compound & symmetry & theory & result \\
\hline
BeZn2Te3 & Cmc21 & hybrid DFT (HSE06) & calculated minimum vertical band gap 2.688 eV; median ħω of optical transitions 5.573 eV \\
SrCaS4 & P4/nbm & DFT-PBEsol & elastic stiffness coefficient c13 27.52 GPa; elastic stiffness coefficient c33 102.3 GPa; elastic stiffness coefficient c44 32.23 GPa; median ħω of optical transitions 5.542 eV; Voigt-Reuss-Hill Poisson ratio ν_VRH 0.252; aggregate compressional wave velocity VP 5.644 km/s \\